DFT results

SiMe3(OMe) adsorbed on amorphous SiO2 with 4.1 OH per nm², 0.69 intact molecules per nm² by r2SCAN+rVV10 (remark: one small patch, and a learned potential made the glass; the surface is metastable, as it has a lower form) → shortest H···O hydrogen-bond distance (surface O-H donor) 1.72 angstrom, maximum change in Si–O bond length upon adsorption 0.040 angstrom, maximum change in C–O bond length upon adsorption 0.019 angstrom